{"formula": "WTa3C2As2", "sg": "P3m1, #156", "xc": "DFT (r2SCAN)", "theoretical band gap Eg [eV]": 0.00}
{"formula": "BaNiCuP4", "sg": "I-4m2", "xc": "DFT (r2SCAN)", "formation energy [eV per atom]": -0.66}
{"formula": "YBr3", "sg": "P6_3/mmc, #194", "xc": "hybrid DFT (HSE06)", "theoretical band gap Eg [eV]": 3.82}
{"formula": "LaBC3", "sg": "Pbam, #55", "xc": "DFT (PBE)", "formation energy [eV per atom]": -0.23}
{"formula": "TiBeN2", "sg": "P3m1, #156", "xc": "HSE06, on the structure from r²SCAN", "ε∞ (HSE06)": 8.21}
{"formula": "rutile FeF2", "sg": "P4_2/mnm, #136", "xc": "hybrid DFT (HSE06)", "theoretical band gap Eg [eV]": 3.59}
{"formula": "Ni2NaSe4", "sg": "C2/m, #12", "xc": "r²SCAN+rVV10", "mass density [g/cc]": 5.15, "atomization energy per atom [eV per atom]": 3.61, "density of states at the Fermi level [per eV per atom]": 0.353}
{"formula": "RbFeO2", "sg": "Pbca", "xc": "r²SCAN+U", "mass density [g/cc]": 4.27, "E_compound − E_competing phases [meV/atom]": -86}